melt-quenched amorphous Co80Ta20 | r²SCAN (remark: a learned potential made the glass) | density ρ 11.33 g/cm^3 | average CN 12.6 | mean bond distance 2.596 Å | energy of formation 0.0606 eV per atom
glassy TiO2–HfO2–Al2O3 (53.5 mol% TiO2, 39.6 mol% HfO2, 7 mol% Al2O3) | r2SCAN with HSE06's shift (remark: a learned potential made the glass) | computed Tauc-plot optical bandgap 4.21 eV | index of refraction (n) for 633 nm light 2.207
glassy SiO2–MgO (54 mol% SiO2, 46 mol% MgO) | r²SCAN (remark: a learned potential made the glass) | static dielectric constant 6.22
glassy Al2O3–SiO2–BaO–SrO (55 mol% Al2O3, 24.8 mol% SiO2, 12.4 mol% BaO, 7.8 mol% SrO) | r2SCAN+rVV10 (remark: a learned potential made the glass) | density ρ 3.284 g/cm^3 | Young's modulus of elasticity 104 GPa | average cation CN 4.75 | mean bond distance 1.972 Å | energy of formation -3.20 eV per atom
glassy HfO2–SiO2–Al2O3–ZrO2 (41.1 mol% HfO2, 30 mol% SiO2, 11.1 mol% Al2O3, 17.8 mol% ZrO2) | r2SCAN+rVV10 (remark: a learned potential made the glass) | density ρ 5.768 g/cm^3 | Young's modulus of elasticity 122 GPa | average cation CN 5.32 | mean bond distance 1.965 Å | energy of formation -3.38 eV per atom
glassy Si0.35Hf0.34La0.31O1.14N0.47 | r2SCAN with HSE06's shift (remark: a learned potential made the glass) | computed Tauc-plot optical bandgap 4.04 eV | index of refraction (n) for 633 nm light 2.078
glassy Al0.53Si0.47O1.42N0.21 | r2SCAN+rVV10 (remark: a learned potential made the glass) | density ρ 2.858 g/cm^3 | Young's modulus of elasticity 129 GPa | average cation CN 4.19 | mean bond distance 1.739 Å | energy of formation -2.79 eV per atom
glassy Al0.52Si0.48O0.75N0.66 | r²SCAN (remark: a learned potential made the glass) | static dielectric constant 8.08
glassy ZnO-SnO2 (44 mol% SnO2, balance ZnO) | r²SCAN (remark: a learned potential made the glass) | static dielectric constant 14.1
amorphous In62Zn25Si13 oxide | r²SCAN (remark: a learned potential made the glass) | static dielectric constant 13.3
amorphous Sb16As14Ge6S64 | r²SCAN (remark: a learned potential made the glass) | static dielectric constant 11.1
glassy Ga2O3–SnO2–SiO2–ZnO (22.7 mol% Ga2O3, 36.8 mol% SnO2, 27 mol% SiO2, 13.5 mol% ZnO) | r2SCAN with HSE06's shift (remark: a learned potential made the glass) | computed Tauc-plot optical bandgap 3.18 eV | index of refraction (n) for 633 nm light 1.857